| Compound | Symmetry | System | Functional | Remark | Result |
|---|---|---|---|---|---|
| ordered In₀.₆Ga₀.₄Sb₀.₄As₀.₆ | No. 8 | - | MACE-MPA-0 (machine-learned potential) | - | shear modulus (Hill average) 21.77 GPa; Young's modulus (Hill average) 56.65 GPa; Poisson's ratio (Hill average) 0.301; Vickers hardness (empirical estimate) 3.288 GPa; longitudinal speed of sound in a polycrystal 3.786 km/s; transverse speed of sound in a polycrystal 2.021 km/s |
| delta-TaN | Fm-3m | - | PBEsol | - | density of states within about 0.2 eV of the Fermi level 0.412 states/eV per atom |
| pyrochlore Y₂Mo₂O₇ | - | at 15 GPa | TM | - | calculated band gap 0.00 eV |
| Hf-Zr-Rh compound HfZr₂Rh₃ | No. 71 | -0.5% biaxial strain in the (001) plane | SevenNet-0 (machine-learned potential) | - | energy relative to the unstrained cell 0.381 meV/atom; mean in-plane stress, positive in tension -0.630 GPa |
| C₁₄H₄Se₁₂ | No. 2 | - | r²SCAN+D3(BJ) | - | formation energy 0.46 eV per atom |
| ordered In₀.₅Al₀.₅P₀.₅As₀.₅ | No. 156 | - | SCAN | - | hole mass (harmonic mean over directions) 0.220 m_e |
| zirconium telluride ZrTe₅ | No. 63 | +0.75% uniaxial strain along [001] | PET-MAD-S 1.6+D3(BJ) (machine-learned potential) | - | energy relative to the unstrained cell 0.323 meV/atom; uniaxial stress, positive in tension 0.399 GPa |
| Ti₃C₂Si | No. 194 | +3% biaxial strain in the (10-10) plane, other dimensions held | HSE06 | - | density of states within about 0.4 eV of the Fermi level 0.263 states/eV per atom; energy relative to the unstrained cell 31.19 meV/atom; mean in-plane stress, positive in tension 13.15 GPa |
| nickel tin antimonide Ni₂SnSb | No. 187 | +0.75% biaxial strain in the (11-20) plane | r2SCAN | - | density of states within about 0.2 eV of the Fermi level 0.482 states/eV per atom; mean Fermi velocity 6.682 10⁵ m/s; energy relative to the unstrained cell 1.079 meV/atom; mean in-plane stress, positive in tension 1.357 GPa |
| iron titanium sulfide FeTi₂S₄ | No. 227 | at 2 GPa | PBEsol | - | volume 16.8 Å³ per atom |
| cesium copper phosphide CsCu₂P | No. 141 | at 1 GPa | r2SCAN | - | volume 29.1 Å³ per atom |
| As₄GeS₈ | No. 216 | at 4.5 GPa | LDA | - | calculated band gap 0.46 eV |
| Zr₃NbCN₃ | No. 38 | - | PBEsol | - | lowest optical phonon at the zone centre (negative if imaginary) 128.0 cm⁻¹ |
| ordered SrCaSi₀.₅Ge₀.₅ | No. 74 | -3% biaxial strain in the (001) plane | r2SCAN | - | calculated smallest direct gap 0.615 eV |
| CrPt7 | I4/mmm | - | PBEsol | - | magnetic moment 0.30 μB per atom |
| lead magnesium selenide PbMgSe₂ | No. 59 | +1.5% shear strain between [010] and [100] | r²SCAN+rVV10 | - | mean distance to the nearest neighbour 2.679 Å; shortest distance from Mg to its first shell of neighbours 2.566 Å; longest distance from Mg to its first shell of neighbours 2.591 Å |
| PbHgSeTe | No. 10 | - | HSE06 | - | calculated band gap 0.00 eV |
| Ba₂UP₂O₁₀ | No. 12 | - | PBEsol | - | formation energy -2.92 eV per atom |
| P | No. 205 | at 6 GPa | rev-vdW-DF2 | doubtful | density of states within about 0.4 eV of the Fermi level 0.359 states/eV per atom |
| W-Ir-Co compound WIrCo₂ | No. 63 | - | PBEsol | - | lattice constant a 5.292 Å; lattice constant b 8.944 Å; lattice constant c 4.151 Å; density 16.70 g/cm³; mean distance to the nearest neighbour 2.523 Å; shortest distance from W to its first shell of neighbours 2.522 Å |
| InGaSb2 | Cmmm | - | PBEsol+SOC | - | density of states within about 0.2 eV of the Fermi level 0.504 states/eV per atom |
| barium gallium oxide BaGaO₃ | No. 221 | - | LDA | - | calculated band gap 0.00 eV |
| K₅Co₂S₄Br | No. 107 | - | PET-OMat-S (machine-learned potential) | - | bulk modulus 26 GPa |
| Fe₅BGe₂ | No. 140 | on the lattice of Fe5BSi2 | PBEsol | - | transverse speed of sound in a polycrystal 3.446 km/s; elastic Debye temperature 532.6 K |